Calculated properties

DFT (r2SCAN) gives a Ga atom (bonded to 4 O; 2.70 Å from the defect) at interstitial H (charge +1; as a hydroxyl; nearest metals In at 2.6 Å, Zn at 2.6 Å, Ga at 2.7 Å, In at 2.8 Å and Zn at 2.8 Å) in reduced-density amorphous InGaZnO4 (ρ = 5.24 g cm⁻³) (remark: not checked against measurements; a learned potential made the glass; without the cell's charged background, about 0.2 eV higher per unit of positive charge; with the core hole its sign may differ) a Ga 1s binding energy shift in the initial-state approximation, relative to the Ga mean in the pristine film of -0.10 eV and an initial-state Ga 1s core-level binding energy shift relative to the same atom in the defect-free structure of -0.02 eV.